ZnSnN2 (space group R3m) by DFT-PBE => crystal density 6.255 g cm⁻³, average nearest-neighbor distance 2.065 Å, lattice parameter a 3.425 Å, length of lattice vector c 16.63 Å, ⟨dNN⟩ (Sn site, 4-fold coordination) 2.115 Å
Al2 Ga1 N4 Sc1 (space group No. 111), +1.5% shear strain between [001] and [100] by PBE0 => calculated bandgap energy 5.05 eV
C3 Hf1 Si3 Ta5 (space group No. 8) by SevenNet-0 (machine-learned potential) => bulk modulus B 197 GPa
Mo2 W3 (space group No. 69) by TPSS => calculated bandgap energy 0.00 eV
Si2 Sn1 (space group No. 164) by GFN1-xTB (tight binding) => Voigt–Reuss–Hill shear modulus 29.24 GPa, E_Hill 76.78 GPa, elastic stiffness c11 106.0 GPa, elastic stiffness c12 46.26 GPa, elastic stiffness c13 43.91 GPa, elastic stiffness c33 138.4 GPa
B4 Fe1 Ni3 (space group No. 8) by DFT-PBEsol => V/N 7.8 Å^3/atom
Mg2 Sc1 Ta1 (space group No. 25) by DFT-PBEsol => longest center-to-vertex distance in the Ta coordination polyhedron 3.151 Å
Cu2 S2 Sr1 (space group No. 139), on the lattice of BaCu2S2 by PBE0 => calculated minimum direct band gap 2.550 eV